Simulation summary

Pb2CdSeTe2 (C2/m), (110) surface, 12.5 Å film by r2SCAN meta-GGA => E_vac − E_CBM 3.74 eV
Pb2SeTe (#59) by HSE06 hybrid DFT => V/N 32.0 Å³/atom
Ba2Pt6GaAs(11-20) (#166), film thickness 6.7 Å by BEEF-vdW (remark: doubtful: the average over energy may be far from the value at the Fermi level itself, and can even change the other way) => D(E) averaged from about 0.2 eV below to about 0.2 eV above EF 0.559 states/eV per atom
Ru4Rh (P-3m1) by HISS => computed band gap Eg 0.00 eV
Mg3TiRh4 (#123) by TM => D(E) averaged from about 0.4 eV below to about 0.4 eV above EF 0.412 states/eV per atom
Hf3FeRh2 (P4/mmm), Ni substituting for Rh, 1 in 8 by DFT (PBEsol) => a-axis lattice constant 3.171 Å, lattice constant c 9.637 Å, mean dopant–neighbour distance over the 8 closest atoms 2.757 Å, relative change in mean atomic volume -0.795 %
Fe2Te3Se (Pm), neutral Se vacancy, 24-atom cell, from the pure elements by DFT-LDA (remark: doubtful: it includes the strain energy of another functional's geometry) => defect formation enthalpy ΔHf 3.62 eV
Pb2Sn2MgCdSe6 (#5) by HSE06 hybrid DFT => average distance from Cd to its 6 nearest neighbors 2.930 Å, average distance from Mg to its 6 nearest neighbors 2.814 Å
TiCo2Ni (#123) by r2SCAN meta-GGA (remark: doubtful) => D(E) averaged from about 0.4 eV below to about 0.4 eV above EF 0.518 states/eV per atom, spin polarisation near the Fermi level -82.98 %, largest on-site spin moment 1.338 μ_B
Zr2TiS3Se3 (R3) by HSE06+D3 => lowest photon energy hν with α ≥ 10 μm⁻¹ 1.576 eV, reflectance at 589 nm 39.84 %, refractive index at 589 nm 4.239, k (589 nm) 0.860, refractive index at 193 nm 2.208, k (193 nm) 1.516
fluorite-type PtAl2(311), film thickness 10.7 Å by DFT (PBEsol) => computed band gap Eg 0.00 eV [observed: bulk PtAl2 (Fm-3m): band gap 0 eV (a metal, no gap)]
Sc2PAs (P63/mmc), (11-20) surface, 3.8 Å film by DFT (PBEsol) => E_vac − E_VBM 5.33 eV
Sr2Zn4InAl3 (C222), Li substituting for Zn (site 2 of 3), 1 in 12 by r2SCAN meta-GGA => D(E) averaged from about 0.4 eV below to about 0.4 eV above EF 0.379 states/eV per atom
CrAu5 (#65), Fe at the Cr position, 1-in-4 replacement by r²SCAN+rVV10 (remark: doubtful) => spin polarisation near the Fermi level 13.75 %
Ti2Nb4N3 (Cm), W substituting for Nb (site 3 of 3), 1 in 12 by r2SCAN meta-GGA => a-axis lattice constant 5.263 Å, b 9.060 Å, lattice constant c 4.880 Å, mean dopant–neighbour distance over the 3 closest atoms 2.119 Å, relative change in mean atomic volume -0.729 %
AlNbO4 (#109) by DFT-LDA => reciprocal of the direction-averaged inverse hole effective mass 1.843 m₀
TlIn4I5 (Immm) by MACE-MPA-0 (machine-learned potential) => softest optical mode frequency at q = 0 (negative if unstable) 15.66 1/cm
TaNbMoCr (F-43m), (110) surface, 8.9 Å film by DFT (PBEsol) => work function 4.63 eV
Ag3PO4 (#2), Ge at the P position, 1-in-4 replacement by r²SCAN+rVV10 => computed largest gap near EF 0.655 eV, computed ε(lowest unoccupied) − ε(highest occupied) 0.000 eV
CdHg2Se3(010) (#9), film thickness 6.5 Å by HSE06 hybrid DFT => E_vac − E_CBM 4.18 eV
CaGd2O4 (#227), neutral Gd vacancy, 28-atom supercell, referenced to the pure elements by r2SCAN meta-GGA => defect formation enthalpy ΔHf 12.84 eV
Cu8Si(110) (#139), film thickness 16.0 Å by HSE06 hybrid DFT (remark: doubtful: it includes the strain energy of another functional's geometry) => E_surf 1.50 J/m^2
MoFe2Pt3(101) (#123), film thickness 10.5 Å by HSE06 hybrid DFT => computed band gap Eg 0.00 eV
Ga2SSeTe(010) (#9), film thickness 13.7 Å by DFT-LDA => E_vac − E_CBM 4.60 eV
PdNiCuIn2 (P3m1) by r2SCAN meta-GGA => D(E) averaged from about 0.2 eV below to about 0.2 eV above EF 0.521 states/eV per atom
CdZnGeSe4 (#82), Al at the Zn position, 1-in-5 replacement by HSE06 hybrid DFT => computed largest gap near EF 1.634 eV, computed ε(lowest unoccupied) − ε(highest occupied) 0.000 eV
IrO2 (#136), vanadium at the Ir position, 1-in-8 replacement by HSE06 hybrid DFT (remark: doubtful: it includes the strain energy of another functional's geometry) => substitution energy E_sub -5.95 eV
VPd2Au2 (#139) by DFT-LDA (remark: doubtful: it includes the strain energy of another functional's geometry) => formation enthalpy -0.14 eV atom⁻¹
AuGaBrI3 (P1) by r²SCAN+D3(BJ) => G_Hill 4.40 GPa, Hill Young's modulus EH 11.56 GPa, VRH Poisson's ratio 0.315
Ti4CuBi2 (C2/c), neutral Bi vacancy, 28-atom cell by r2SCAN meta-GGA => D(E) averaged from about 0.4 eV below to about 0.4 eV above EF 1.252 states/eV per atom
PoSe3(001) (#229), film thickness 14.7 Å by HSE06 hybrid DFT (remark: doubtful: it includes the strain energy of another functional's geometry) => E_surf 0.09 J/m^2
MnCo(100) (#51), film thickness 9.7 Å by LDA (VWN) => D(E) averaged from about 0.2 eV below to about 0.2 eV above EF 1.336 states/eV per atom